{"compound": "the gas-phase dissociative ionization e⁻ + NiF(acac) → NiF⁺ + acac + 2 e⁻", "system": "acac: acetylacetonato", "method": "B2GP-PLYP-D3(BJ)//ωB97X-D3(BJ)", "remark": "not checked against measurements", "thermodynamic threshold (T = 0 K) [eV]": 13.63}